First-principles data

crystal & symmetry & theory & bulk modulus B [GPa] \\
\hline
LuB2C2 & P4/mbm & DFT (r2SCAN) & 193 \\
Cd5S3SeTe & R3m, rhombohedral & PET-OMat-S (machine-learned potential) & 46 \\
Sn3SSe5 & Cm, monoclinic & PET-OMAD-S+D3(BJ) (machine-learned potential) & 46 \\
Mn4CdZnS8 & F-43m, cubic & SevenNet-l3i5 (machine-learned potential) & 80 \\
In4TeSeS2 & P3m1, trigonal & PBE+D3(BJ) & 27 \\
Zn4AuY & P6/mmm, hexagonal & DFT (PBE) & 83 \\
Cd3SSeTe & P3m1, trigonal & DFT (PBEsol) & 49 \\
TaScC2 & R-3m, rhombohedral & PET-OMat-S (machine-learned potential) & 231 \\
InAl2F9 & P-3m1, trigonal & PET-MAD-S 1.6 (machine-learned potential) & 118 \\
GaLiCs2HF5 & Cm, monoclinic & DFT (PBEsol) & 24 \\
InGaN2 & Pmn21 & GFN1-xTB (tight binding) & 87 \\
AlScYLaO6 & R3, rhombohedral & DFT (PBE) & 154 \\